Calculated properties

When RhCo2Ni2Al5 (P4/mmm) is calculated with PBEsol+DMFT, the computed electronic band gap is 0.00 eV.
We ran DFT-r2SCAN on Ga4Al3SbAs6 (R3m) and found that its computed electronic band gap is 0.24 eV.
When HfSiC2 (R3m) (+1.5% [0001] uniaxial strain) is calculated with DFT-HSE06, the computed electronic band gap is 1.32 eV.
When Ba2PbTe3 (P-3m1) is calculated with DFT-HSE06, the computed electronic band gap is 2.30 eV.
When BaLaFe4O7 (I-4) is calculated with DFT-r2SCAN, the computed electronic band gap is 0.00 eV.
We ran DD-r2SCANH on Na3Ba3As2Bi (P-62m) and found that its computed electronic band gap is 1.58 eV.
We ran DFT-HSE06 on Ta5Cr3 (P4/mmm) and found that its computed electronic band gap is 0.00 eV.
We ran optB86b-vdW on Sn2Re2Se5Te3 (P3m1) (at 6 GPa) and found that its computed electronic band gap is 0.00 eV.
We ran TM on PtNi3Si2 (P-6m2) (at 1.5 gigapascals) and found that its computed electronic band gap is 0.00 eV.
We ran vdW-DF-cx on Li2HCl (R-3m) (+3% (0001) biaxial strain) and found that its computed electronic band gap is 3.99 eV.
We ran PBEsol+D3(BJ) on AuIn2 (Pnma) (-3% biaxial strain in the (001) plane) and found that its computed electronic band gap is 0.00 eV. Experimentally, unstrained AuIn2 (Fm-3m) has a band gap of 0 eV (a metal, no gap).
When Pb2Hf2ZrO8 (C2/m) is calculated with evGW0@PBEsol, the computed electronic band gap is 4.66 eV.
When barium iridate (BaIrO3) (P63/mmc) is calculated with DFT-HSE06, the computed electronic band gap is 0.00 eV. As measured, BaIrO3 (9R, C2/m) has an optical gap of 0.15 eV (single crystal, approximate, gap opening below the 180 K magnetic transition).
When Cu2RhCo4Ni (P4/mmm) (cell parameters taken from Ir2RhCo4Ni) is calculated with DFT-HSE06, the computed electronic band gap is 0.00 eV.
When C6Al2Cl10N2S4 (P-1) is calculated with HSE06+D3, the computed electronic band gap is 1.51 eV.
When vanadium monoselenide (VSe) (Cmcm) (-1.5% [010] uniaxial strain) is calculated with DFT-HSE06, the computed electronic band gap is 2.32 eV.
When La2NiCu (P4/mmm) is calculated with DFT-HSE06, the computed electronic band gap is 0.00 eV.
When carbon ditelluride (CTe2) (Pbcn) (+0.8% (001) biaxial strain) is calculated with DFT-r2SCAN, the computed electronic band gap is 1.25 eV.
When Sc2CuAgO4 (C2/m) (at 3 gigapascals) is calculated with DFT-HSE06, the computed electronic band gap is 3.68 eV.
When SiCP2 (Pmn21) is calculated with HSE06+D3(BJ) (remark: doubtful), the computed electronic band gap is 0.28 eV.
When C6H10Cl4N4Pt (P-1) is calculated with HISS, the computed electronic band gap is 4.71 eV.
We ran DFT (LDA) on C20H12N4NiS8 (P-1) (at 2 gigapascals) and found that its computed electronic band gap is 0.00 eV.
We ran r2SCANh on Ba2CuAg3O4 (C2/m) (+2.4% (001) biaxial strain) and found that its computed electronic band gap is 2.63 eV.
We ran mTASK on rutile nickel(II) fluoride and found that its computed electronic band gap is 3.44 eV. In the lab, it shows a band gap of 9.0 eV.
We ran DFT-HSE06 on N-niobium(V) oxide (+1% (001) biaxial strain) and found that its computed electronic band gap is 3.11 eV. As measured, Nb2O5 (phase not stated) has a band gap of 3.4 eV (n-type).
We ran DFT-HSE06 on CrAs2Se6 (R3) (+1.6% (0001) biaxial strain) and found that its computed electronic band gap is 0.00 eV.
When SrPdIn3Ga (Cm) is calculated with DFT-HSE06, the computed electronic band gap is 0.00 eV.
When Cs2Zn2SbP (P-6m2) (P-6m2 site ordering, fraction of unlike pairs = 50%) is calculated with DFT-HSE06, the computed electronic band gap is 0.81 eV.
We ran DFT-HSE06 on Pb4P5N3 (R3) and found that its computed electronic band gap is 0.00 eV.
When 4H-zinc sulphide (-0.5% (11-20) biaxial strain) is calculated with GW (G0W0 from r2SCAN), the computed electronic band gap is 3.55 eV. Measurements on unstrained ZnS (4H, P63mc) find a band gap of 3.85 eV.
When C10H6S2 (P-1) is calculated with M05-2X, the computed electronic band gap is 5.61 eV.
When Y2Mn3NiSi4 (P-4m2) is calculated with DFT-HSE06, the computed electronic band gap is 0.00 eV.